DFT results

According to r²SCAN, from the optical spectrum, Ti3O2N2 in Cmmm has an intraband plasma frequency of 4.46 eV.
At the anisotropic Eliashberg theory in r²SCAN level, Ti3TaS4 in P-6m2 shows a T_c (anisotropic Eliashberg, r2SCAN) of 0.0 K.
At the HSE level, Ti4WO11 in C2 shows a cell volume per atom of 12.6 A^3/atom.
At the r²SCAN level, Sc3TaS7 in R-3 shows an elastic shear modulus of 35 GPa and an elastic modulus (E) of 86 GPa.
According to r²SCAN+rVV10, K2HgCl4 in Pbam has a formation energy of -1.69 eV/atom.
At the r²SCAN level, the (11-24) surface of Na2PbCd3O6 in P3112 shows a γ_surf of 0.70 J/m².
At the r²SCAN+rVV10 level, MgGa2Ge2As2 in R-3m shows a cell volume per atom of 21.4 A^3/atom.
According to r²SCAN+rVV10, Sr3Ca6Sn2GeS12 in P3m1 has a density ρ of 3.41 g/cm^3, a decomposition energy ΔE_d (compound minus competing phases) of 32 meV per atom and a cohesive energy (E_coh) of 4.75 eV/atom.